Simulation summary

amorphous mixed oxide of indium, gallium and zinc in the atomic proportions 2:1:1, In atom (neighbours O at 2.19, 2.20, 2.21, 2.21, 2.23 and 2.29 Å; nearest metal Zn at 3.25 Å; 3.28 Å from the defect) at interstitial H (charge 0; as H on metal; nearest metals Zn at 1.8 Å, Zn at 1.9 Å, In at 2.0 Å, Zn at 2.4 Å and Ga at 3.2 Å) | HSE06 on r2SCAN geometries (remark: a learned potential made the glass; this form is never the stable one in HSE06) | s contribution to the local spin moment in the PAW sphere -0.001 electrons | np↑ − np↓ within the atomic PAW sphere -0.001 electrons | net spin of d character in the atom's projector augmented-wave sphere 0.001 electrons
gaseous CHBr2, name: dibromomethyl radical | CCSD(T)//ωB97X-D3(BJ) | adiabatic ionization energy 8.08 eV
the reaction Rh(acac)3* → Rh(CH3C(O)CHC(CH2)O)(acac)2* + H* on Si-terminated MnP-type RhSi(011) (axes b < a < c), acac: acetylacetonate | r2SCAN+rVV10//rev-vdW-DF2 (remark: this method puts whole depositions too far uphill) | reaction energy at infinite separation of the adsorbed species -2.13 eV
transition state in the aqueous oxidation of the Ge-H bond of GeH(GeH3)2-H (a cluster model of germanium) by H2O2 with F⁻, 3 further explicit waters, etchant at 1 mol/L, its parts already together, one-step oxidation; at this point: Ge-O forms, H-O forms, Ge-H breaks, O-O breaks and H transfer | B3LYP-D4/C-PCM | Ge-H bond distance (bond to the leaving group) 1.663 Å | imaginary frequency magnitude 841 cm⁻¹ | length of the partially formed Ge-O bond 2.948 Å | angle between the forming bond and the leaving-group bond 9 °
clean W(110) vs. methylated amorphous SiO2 as a proxy for SiOCH, with Si-CH3 and OH densities of 2.8 and 1.4 nm⁻², initial uptake of pentakis(dimethylamido)tantalum with no inhibitor, 10 Pa precursor partial pressure | transition-state theory on rev-vdW-DF2//r2SCAN+rVV10 (no better than guessing on published processes) (remark: this method missed its lab check on sticking probabilities; first steps on ideal surfaces, not a film's selectivity; one patch of a glass that a learned potential made; the slab may have a lower form; this approach missed its lab check on selectivity; uptake on W(110) may be too high) | log10 uptake rate on W(110) minus log10 uptake rate on SiOCH at 150 °C 0.0 | log10 uptake rate on W(110) minus log10 uptake rate on SiOCH at 250 °C 0.0 | log10 uptake rate on W(110) minus log10 uptake rate on SiOCH at 350 °C 0.1
gaseous AlBr3(PH3) | PBE0-D3(BJ) | dipole moment 5.34 D | HOMO level -7.99 eV | calculated frontier orbital energy gap 7.01 eV | zero-point vibrational correction 80.8 kJ mol⁻¹ | S⦵(298 K) 415 J/(mol K) | wavenumber of the strongest IR-active mode in the harmonic approximation 480 cm⁻¹
polar Pca2₁ orthorhombic HfO2, -3% biaxially strained (001) film, homogeneous polarization reversal along the T-phase path | LDA (remark: not checked against measurements) | polarization switching barrier 81.2 meV per formula unit | spontaneous polarisation along c, taken as half the switched charge 65.1 μC cm⁻²
free-standing 2H-MoS2 monolayer with an adsorbed H atom | HSE06 (remark: not checked against measurements) | binding energy of the free neutral atom to the sheet (positive if bound) 0.67 eV
indium(III) nitride (InN), point defect Ge(In), +1 charge state, excluding phonon scattering by free carriers, isotropic average | r2SCAN + T-matrix and Boltzmann transport (remark: this method missed its lab check on dopants that give free carriers; the defect's scattering is probably a little low) | κph (T = 300 K, n_def = 1 × 10¹⁷ cm⁻³) 118 W m-1 K-1 | lattice thermal conductivity κL (300 K, 1e18 defects/cm³) 116 W m-1 K-1 | κL at room temperature with 1 × 10¹⁹ defects/cm³ 104 W m-1 K-1 | lattice thermal conductivity at room temperature for a defect concentration of 1 × 10²⁰ cm⁻³ 69.1 W m-1 K-1 | lattice thermal conductivity at room temperature for a defect concentration of 1 × 10²¹ cm⁻³ 29.9 W m-1 K-1
InGaZnO4 quenched into the amorphous state at 3 K ps⁻¹, Ga atom (bonded to 5 O; 3.71 Å from the defect) at an O vacancy (charge +2; the missing O was bonded to 2 Ga and 1 Zn; nearest metals Ga at 1.9 Å, Ga at 2.0 Å, Zn at 2.7 Å, Zn at 2.8 Å and Zn at 3.2 Å) | r2SCAN (remark: such values missed their lab check; a learned potential made the glass; the sign means little, as η is near 1) | gallium-71 quadrupolar coupling C_Q 15.6 MHz | quadrupolar asymmetry parameter ηQ 0.93
β-Si3N4(0001) with 6.0 NH2 and 6.0 NH per nm², reaction N-GaMe2* + NH3 → N-GaMe(NH2)* + CH4 (co-reactant's ligand exchange; following N-H* + GaMe3 → N-GaMe2* + CH4; the grafted Ga is bonded to one N and one NH2 of the surface), 1.50 nm² cell | transition-state theory on r2SCAN+rVV10 (remark: this method missed its lab check on barriers) | log₁₀ of the first-order rate constant for reaction from the adsorbed state, in s⁻¹, at 300 °C 1.0 | log₁₀ of the first-order rate constant for reaction from the adsorbed state, in s⁻¹, at 400 °C 2.9
Cl/Si(110), reaction GeH4(g) + Cl* → GeH3* + HCl(g) (exchange with a surface group; the two bonds swap partners) at a surface Si atom, A = 1.25 nm² per surface cell | rev-vdW-DF2//r2SCAN+rVV10 (remark: not checked against measurements; includes the strain of a crowded layer) | energy barrier measured from the adsorbed state 3.30 eV | ETS − E(separated reactants) 3.14 eV | reverse barrier height with respect to the products in their adsorbed state 0.42 eV